Cl2FLa (space group R3m, rhombohedral)
functional: HSE06+D3
calculated VBM–CBM gap: 5.97 eV

Fe8MnNiPd2 (space group Pmm2, orthorhombic)
functional: HSE12
calculated VBM–CBM gap: 0.00 eV

NbS4Ti (space group C2/m, monoclinic)
functional: LDA+U
calculated VBM–CBM gap: 0.00 eV

AlCrRh4Ga2 (space group P4/mmm)
functional: HSE06
calculated VBM–CBM gap: 0.00 eV

InAlSb2 (space group P3m1)
functional: HSE06@PBE
calculated VBM–CBM gap: 0.94 eV

thortveitite (O7Sc2Si2)
functional: B3LYP
calculated VBM–CBM gap: 6.54 eV

CSnZr2 MAX phase
functional: HSE06
calculated VBM–CBM gap: 0.00 eV

SrLaGa8 (space group C2/m), +0.5% biaxial strain in the (001) plane
functional: PBEsol
calculated VBM–CBM gap: 0.00 eV

CSi (space group P3m1, trigonal), [1-100] axis strained uniaxially by -2%
functional: HSE06
calculated VBM–CBM gap: 2.40 eV
measured: unstrained CSi (2H, P63mc): band gap 3.3 eV (298 K, indirect, approximate)

Ag2CrFSe2 (space group Pmmn, orthorhombic), non-spin-polarized
functional: AM05
calculated VBM–CBM gap: 0.00 eV

AuNaS (space group Cmcm, orthorhombic), same cell size and shape as AuCuS
functional: HSE06
calculated VBM–CBM gap: 2.35 eV

C3In3Sc (space group P63/mmc, hexagonal)
functional: HSE06
calculated VBM–CBM gap: 1.11 eV